Computed values

CaAu2GeSe4 (I222, orthorhombic) by r2SCAN+rVV10 → field gradient Vzz (Au) -42.7 ×10²¹ V/m², field gradient's asymmetry (Au) 0.04
La2IrPt intermetallic (P-3m1, trigonal) by r²SCAN → quadrupole coupling size (Ir) 791 MHz, highest NQR line (Ir) 396 MHz, field gradient Vzz (Pt) -44.0 ×10²¹ V/m², field gradient's asymmetry (Pt) 0.00
potassium mercury bromide (K4HgBr6) (P4/mnc, tetragonal) by r2SCAN+rVV10 → quadrupole coupling size (Hg) 346 MHz, highest NQR line (Hg) 173 MHz
CaLaAg (I4mm) by r²SCAN → quadrupole coupling size (La) 31.2 MHz, highest NQR line (La) 6.70 MHz, field gradient Vzz (Ag) 1.39 ×10²¹ V/m²
wurtzite BP, Si-on-P substitution by HSE → transition level above valence band (0/-1) 0.08 eV, transition level below conduction band (0/-1) 1.63 eV
barium gold oxide (Ba3AuO) (C2/m, monoclinic), 197Au Mössbauer parameters by r2SCAN+rVV10 → quadrupole splitting (Au) 3.03 mm/s, field gradient Vzz (Au) 28.5 ×10²¹ V/m², field gradient's asymmetry (Au) 0.13
Y5PtGa2 intermetallic (I4/mcm, tetragonal) by r²SCAN → field gradient Vzz (Pt) -7.88 ×10²¹ V/m², field gradient's asymmetry (Pt) 0.00
Bi2PdZrO6 (C2), Nb on Zr's site, in the growth that favours it most by r2SCAN with HSE06 band edges (remark: further charges may be stable) → formation energy with Fermi level at valence band top (charge +1) -1.31 eV
BaNb2O3(PO4)2 (R-3c, rhombohedral), mobile electrons by HSE06+SOC → Seebeck coefficient at 900 K (doping 1e+18 per cm³) -831 μV/K, Seebeck coefficient at 900 K (doping 1e+19 per cm³) -632 μV/K, Seebeck coefficient at 900 K (doping 1e+20 per cm³) -434 μV/K, Seebeck coefficient at 900 K (doping 1e+21 per cm³) -234 μV/K
Ti3Ta2Co2 intermetallic (C2/m, monoclinic) by r²SCAN → spin wave stiffness 752 meV Å², exchange stiffness 1.6 pJ/m
Cs2Al2O(AsO4)2 (P-1, triclinic), at 300 K by r²SCAN → lattice thermal conductivity (a) 1.6 W/(m K), lattice thermal conductivity (b) 1.7 W/(m K)
lanthanum platinum telluride (La2PtTe) (R3m, rhombohedral) by r2SCAN+rVV10 → field gradient Vzz (Pt) 5.93 ×10²¹ V/m², field gradient's asymmetry (Pt) 0.00